Computed values

PBEsol predicts that SrPbHf2O6 [Imm2] (+1.5% biaxial strain in the (100) plane) has a mean atomic volume of 13.8 A^3/atom.
revTPSS gives tetragonal Sn3Au2In2 [I4/mmm] a density of states N(E) averaged over approximately EF ± 0.2 eV of 0.416 states/eV per atom.